Simulation summary

HgCa2SrF8 (Pmmm) was studied in HSE06, where its calculated direct band gap equals 5.29 eV, its calculated band-gap energy (incl. SOC) equals 5.10 eV and its calculated lowest direct bandgap including spin-orbit interaction equals 5.10 eV.